First-principles data

With MACE-MPA-0+D3(BJ) (machine-learned potential), we obtain for AgCoSeS (Cm) a heat of formation of -0.29 eV/atom.

With PET-OMAD-S (machine-learned potential), we obtain for cubic Ti6AuPd (Pm-3) a heat of formation of -0.39 eV/atom.

Calculations on BAl4AsSb4 (R3m) with DFT-r2SCAN yield a heat of formation of 0.01 eV/atom.

Calculations on orthorhombic MoPAs (Cmc21) with DFT-PBEsol yield a heat of formation of -0.49 eV/atom.

With PET-MAD-S 1.6+D3(BJ) (machine-learned potential), we obtain for orthorhombic Al2SSe2 (Imm2) a heat of formation of -1.10 eV/atom.

With DFT-r2SCAN, we obtain for KNO2 (Imm2) a heat of formation of -0.98 eV/atom. In the lab, KNO2 (rhombic) shows a formation enthalpy of -88.39 kcal/mol (298 K).

Calculations on rhombohedral Ga4AlP2As3 (R3m) with DFT-r2SCAN yield a heat of formation of -0.52 eV/atom.

With DFT (LDA), we obtain for hexagonal Ti2Al (P-62m) a heat of formation of -0.25 eV/atom.

With r2SCAN+D3(BJ)-ATM, we obtain for BeMg3S3Se (R3m) (remark: doubtful: it includes the strain energy of another functional's geometry) a heat of formation of -1.43 eV/atom.

With DFT-PBEsol, we obtain for orthorhombic Cs2SnP2 (Ibam) a heat of formation of -0.41 eV/atom.

With PET-MAD-S 1.6 (machine-learned potential), we obtain for rhombohedral LiCa2AgF6 (R3) a heat of formation of -3.33 eV/atom.

With DFT-r2SCAN, we obtain for tetragonal Zr2Ti2BiSb (I4mm) a heat of formation of -0.55 eV/atom.

With r2SCAN+SOC, we obtain for tetragonal CaZrPt2Sn (I-4m2) a heat of formation of -0.93 eV/atom.

With DFT-HSE06, we obtain for hexagonal BaSrZr2O6 (P-6m2) a heat of formation of -3.33 eV/atom.

With DFT-r2SCAN, we obtain for ScGa4N5 (I-4m2) a heat of formation of -0.85 eV/atom.

Calculations on hexagonal LiVTe2 (P63/mmc) with DFT-PBEsol yield a heat of formation of -0.55 eV/atom.